DFT results

[RPBE] the (10-11)[1-210] symmetric tilt grain boundary in hcp Hf (remark: not checked against measurements): work of separation = 3.15 J/m²
[r2SCAN with HSE06 band edges] zinc-blende Ge0.5Si0.5 (space group F-43m), germanium-site hafnium (Hf_Ge), growth conditions chosen to minimise the dopant's formation energy, chemical potentials of -1.72 eV (Hf) and 0 eV (Ge) referenced to the elements (remark: the defect may not keep this charge in a larger cell; not checked against measurements): formation energy with Fermi level at valence band top (charge +1) = 4.71 eV
[transition-state theory on optB88-vdW//r2SCAN+rVV10] amorphous Al2O3 with 7.2 OH/nm², reaction HfCp(OMe)3 → Hf(C5H5)(OMe)2* + OMe* (HfCp(OMe)3 = (cyclopentadienyl)trimethoxohafnium), at a gas pressure of 10 Pa, in a 1.11 nm² simulation cell (remark: r2SCAN+rVV10 missed its lab check on sticking probabilities; a lower path may exist; crowded by its periodic images; one patch of a glass that a learned potential made; the product can fall back, so it assumes a further step that takes 1 s; the slab has a lower form; with estimated vibrations): log10 of the net rate per site in s⁻¹, ignoring competing reactions (150 °C) = -4.0, log10 of the net rate per site in s⁻¹, ignoring competing reactions (250 °C) = -4.1, log10 of the net rate per site in s⁻¹, ignoring competing reactions (350 °C) = -6.5, log10 of the net rate per site in s⁻¹, ignoring competing reactions (450 °C) = -8.2
[r2SCAN+rVV10] w-ZnO:Mg with Mg at 16.7% of cation sites, (0001)-oriented film at +3% biaxial strain, single Zn40Mg8O48 special quasirandom structure (remark: not checked against measurements): lattice constant a = 3.329 Å, lattice constant c = 4.990 Å